With TASK, we obtain for a stack of Al-doped HfO2/SiO2 on Si(001) (interface 3, the second interface of SiO2 with HfO2) (remark: one small model of the interface; the same calculation in HSE06 missed its lab check) a VBM of a-SiO2 referenced to the VBM of a-HfO2 of -0.48 eV and a CBO, CBM of a-HfO2 minus CBM of a-SiO2 of -2.70 eV.
With HISS, we obtain for a stack of SiO2 on Si(110) (model 2) (interface no. 1) (remark: one small model of the interface; the same calculation in HSE06 missed its lab check) a height of the Si valence band maximum above that of amorphous SiO2 of 4.13 eV and a CB offset for electrons in silicon at the barrier of amorphous SiO2, EC(a-SiO2) − EC(Si) of 3.01 eV.